Computed values

ordered InAs0.5Sb0.5 (space group P-4m2, tetragonal)
functional: WC
lowest Γ-point phonon frequency excluding acoustic modes (imaginary reported as negative): 40.28 cm^-1

TlKMnF4 (space group I4mm)
functional: CHGNet 0.3.0+D3(BJ) (machine-learned potential)
lowest Γ-point phonon frequency excluding acoustic modes (imaginary reported as negative): 52.41 cm^-1

TiSiO4 (titanium orthosilicate) (space group Cmmm, orthorhombic)
functional: GGA-PBE
remark: doubtful
lowest Γ-point phonon frequency excluding acoustic modes (imaginary reported as negative): 25.95 cm^-1
mean clamped-ion dielectric constant: 5.748
polarization-averaged long-wavelength refractive index: 2.397

ZrSrSb2 (space group R-3m, rhombohedral)
functional: PET-MAD-S 1.6 (machine-learned potential)
lowest Γ-point phonon frequency excluding acoustic modes (imaginary reported as negative): 99.54 cm^-1

alpha-LiAlO2 (space group R-3m), +2.4% uniaxial strain along [1-100]
functional: GGA-PBE
lowest Γ-point phonon frequency excluding acoustic modes (imaginary reported as negative): 198.9 cm^-1

CaF2 (space group Fm-3m), +1.5% uniaxial strain along [110]
functional: GGA-PBE
lowest Γ-point phonon frequency excluding acoustic modes (imaginary reported as negative): 223.3 cm^-1

ordered In0.5Ga0.5S (space group P6_3mc, hexagonal)
functional: r2SCAN+rVV10
lowest Γ-point phonon frequency excluding acoustic modes (imaginary reported as negative): 21.42 cm^-1

ordered In0.375Al0.625Sb (space group P3m1, trigonal)
functional: PET-MAD-S 1.6 (machine-learned potential)
lowest Γ-point phonon frequency excluding acoustic modes (imaginary reported as negative): 20.87 cm^-1